{"compound": "CoAg2Cu2", "space_group": "I4/mmm", "method": "MACE-MPA-0 (machine-learned potential)", "remark": "without LO-TO splitting", "highest-frequency Γ mode without LO–TO splitting [1/cm]": 203}
{"compound": "In₂AlAs₃", "space_group": "C222₁, #20", "method": "PET-OMAD-S (machine-learned potential)", "remark": "without LO-TO splitting", "highest-frequency Γ mode without LO–TO splitting [1/cm]": 338}
{"compound": "PtAl₄Si", "space_group": "R3̄m, #166", "method": "PBEsol", "remark": "without LO-TO splitting", "highest-frequency Γ mode without LO–TO splitting [1/cm]": 318}
{"compound": "Ni₃CuAl₃", "space_group": "R3m, #160", "method": "PET-OMat-S (machine-learned potential)", "remark": "without LO-TO splitting", "highest-frequency Γ mode without LO–TO splitting [1/cm]": 371}
{"compound": "CaP₄", "space_group": "P2₁/c, #14", "method": "PET-OMAD-S+D3(BJ) (machine-learned potential)", "remark": "without LO-TO splitting", "highest-frequency Γ mode without LO–TO splitting [1/cm]": 476}
{"compound": "SrMgGa4", "space_group": "P-6m2", "method": "PBEsol", "remark": "without LO-TO splitting", "highest-frequency Γ mode without LO–TO splitting [1/cm]": 207}
{"compound": "WMo₂S₄Te₂", "space_group": "Cm, #8", "method": "PET-OMat-S+D3(BJ) (machine-learned potential)", "remark": "without LO-TO splitting", "highest-frequency Γ mode without LO–TO splitting [1/cm]": 431}
{"compound": "ordered Hg₀.₇₅Zn₀.₂₅S", "space_group": "Cm, #8", "method": "PBEsol", "remark": "without LO-TO splitting", "highest-frequency Γ mode without LO–TO splitting [1/cm]": 308}
{"compound": "SnGeS2Se2", "space_group": "P21/m", "method": "rVV10", "remark": "without LO-TO splitting", "highest-frequency Γ mode without LO–TO splitting [1/cm]": 320}
{"compound": "BaMgY₂O₅", "space_group": "Immm, #71", "method": "SevenNet-0 (machine-learned potential)", "remark": "without LO-TO splitting", "highest-frequency Γ mode without LO–TO splitting [1/cm]": 780}
{"compound": "Sn₃Si₆C", "space_group": "Imm2, #44", "method": "PBEsol", "remark": "without LO-TO splitting", "highest-frequency Γ mode without LO–TO splitting [1/cm]": 487}
{"compound": "Mg₃Ir₂RhIn₃", "space_group": "P6̄2m, #189", "method": "PBEsol", "remark": "without LO-TO splitting", "highest-frequency Γ mode without LO–TO splitting [1/cm]": 270}
{"compound": "RbGaPH", "space_group": "P3m1, #156", "method": "PBEsol", "remark": "without LO-TO splitting", "highest-frequency Γ mode without LO–TO splitting [1/cm]": 1601}
{"compound": "ordered In₀.₇₅Al₀.₂₅As₀.₅Sb₀.₅", "space_group": "P3m1, #156", "method": "PBEsol", "remark": "without LO-TO splitting", "highest-frequency Γ mode without LO–TO splitting [1/cm]": 325}
{"compound": "PdCo₂NiGe₂", "space_group": "P3m1, #156", "method": "PBEsol", "remark": "without LO-TO splitting", "highest-frequency Γ mode without LO–TO splitting [1/cm]": 295}
{"compound": "ScHfIrCu", "space_group": "F4̄3m, #216", "method": "PBEsol", "remark": "without LO-TO splitting", "highest-frequency Γ mode without LO–TO splitting [1/cm]": 239}